Calculated properties

When Cd3Zn3S2Se4 (space group P3m1) is calculated with r2SCAN+rVV10, the conduction-band effective mass is 0.13 m0.
We ran AM05 on CsAcTeSe (space group R3m) and found that its conduction-band effective mass is 0.57 m0.
We ran HSE06 on LaCuSnS3 (space group P21/m) (remark: doubtful: this method may have relaxed the cell to another structure than the given one) and found that its conduction-band effective mass is 0.83 m0.
We ran PBEsol on Ga2SSe2 (space group Cm) and found that its conduction-band effective mass is 0.14 m0.
We ran LDA on In2GaN3 (space group P-3m1) and found that its conduction-band effective mass is 0.23 m0.
We ran vdW-DF-cx on Bi3AsSe3Te3 (space group R3m) and found that its conduction-band effective mass is 0.11 m0.
We ran PBEsol on Ca3Zn5S7Se (space group P3m1) and found that its conduction-band effective mass is 0.21 m0.
When WRe2S2Se4 (space group Cm) is calculated with r2SCAN (remark: doubtful: the gap is so narrow that the bands may be inverted), the conduction-band effective mass is 0.87 m0.
We ran PBEsol on LiCuAl2O4 (space group R-3m) (superlattice with 1/1 periodicity) and found that its conduction-band effective mass is 0.52 m0.
When N2IBrCl2 (space group P-1) is calculated with rVV10, the conduction-band effective mass is 1.20 m0.
When Cu3YAl2O6 (space group C2/m) is calculated with mBJ, the conduction-band effective mass is 0.75 m0.
When KLi2P (space group R3m) is calculated with PBEsol, the conduction-band effective mass is 0.21 m0.